According to r2SCAN+D4, In2Al4N3P3 [Cm] has an energy of formation of -0.4 eV per atom.
At the TM level, SrCuCrS3 [P21/m] (remark: doubtful: it includes the strain energy of another functional's geometry) shows an energy of formation of -1.2 eV per atom.
At the PET-OMat-S (machine-learned potential) level, Sc4Co5RhSn4 [Pm] shows an energy of formation of -0.5 eV per atom.
According to DFT-PBEsol, MnPt4Fe2Co3 [P2/m] has an energy of formation of -0.1 eV per atom.